Simulation summary

Formula	Functional	net change in energy since the start [eV]
(1As + 2Cl + 2H)/Si(001) in geometry 774663	r2SCAN meta-GGA	-0.96
HfO2: polar orthorhombic HfO2 with 1 N, 1 Y and 1 H added, and 1 Hf and 1 O removed, in charge state −1, structure 26fbb9	PBEsol	-0.76